Calculated properties

CCSD(T)//PBE0-D3(BJ) predicts that the gas-phase reaction Hf(OMe)4(NCMe) → Hf(OMe)4 + MeCN (NCMe: acetonitrile) (remark: not checked against measurements) has a bond-breaking enthalpy at 298 K of 26.3 kJ mol⁻¹.

PBE0-D3(BJ) gives the gas-phase reaction InH2Ph → InH2 + Ph (remark: not checked against measurements) a bond-breaking enthalpy at 298 K of 300.8 kJ mol⁻¹ and a reaction entropy at 298 K and 1 bar of 162 J/(mol K).

r2SCAN-D4//PBE0-D3(BJ) predicts that the gas-phase reaction TeMeF → TeMe + F (remark: spin-orbit coupling is treated only roughly) has a bond-breaking enthalpy at 298 K of 346.9 kJ mol⁻¹.

ωB97M(2)//PBE0-D3(BJ) gives the gas-phase reaction PbF3 → PbF2 + F a bond-breaking enthalpy at 298 K of 136.3 kJ mol⁻¹.

PBE0-D3(BJ) predicts that the gas-phase reaction SiCp(NMe2)3 → Si(NMe2)3 + Cp (remark: not checked against measurements) has a bond-breaking enthalpy at 298 K of 303.7 kJ mol⁻¹ and a reaction entropy at 298 K and 1 bar of 225 J/(mol K).

ωB97M-V//PBE0-D3(BJ) predicts that the gas-phase reaction SeCl(OtBu) → SeCl + OtBu (remark: not checked against measurements) has a bond-breaking enthalpy at 298 K of 230.8 kJ mol⁻¹, a ΔG (298 K, 1 bar) of 182 kJ mol⁻¹, a ΔG (500 K, 1 bar) of 147 kJ mol⁻¹ and a ΔG (700 K, 1 bar) of 113 kJ mol⁻¹.

r2SCAN-D4//PBE0-D3(BJ) gives the gas-phase reaction TiCl3(Me-amd) → TiCl2(Me-amd) + Cl (Me-amd: N,N'-dimethylacetamidinato) a bond-breaking enthalpy at 298 K of 358.7 kJ mol⁻¹.

PBE0-D3(BJ) gives the gas-phase reaction TaCl3(OiPr)2 → TaCl3(OiPr) + OiPr (remark: not checked against measurements) a bond-breaking enthalpy at 298 K of 399.1 kJ mol⁻¹ and a reaction entropy at 298 K and 1 bar of 203 J/(mol K).

CCSD(T)//PBE0-D3(BJ) predicts that the gas-phase reaction Cd(NMe2) → Cd + NMe2 (remark: not checked against measurements; a large T1 diagnostic) has a bond-breaking enthalpy at 298 K of 6.5 kJ mol⁻¹.

CCSD(T)//PBE0-D3(BJ) predicts that the gas-phase reaction MnCp(CO)2(N2) → MnCp(CO)(N2) + CO has a bond-breaking enthalpy at 298 K of 197.7 kJ mol⁻¹.

CCSD(T)//PBE0-D3(BJ) predicts that the gas-phase reaction ZnMeEt → ZnEt + Me (remark: the same calculation in ωB97M-V missed its lab check) has a bond-breaking enthalpy at 298 K of 313.8 kJ mol⁻¹.

r2SCAN-D4//PBE0-D3(BJ) gives the gas-phase reaction V(OEt)4 → V(OEt)3 + OEt (remark: not checked against measurements) a bond-breaking enthalpy at 298 K of 359.3 kJ mol⁻¹.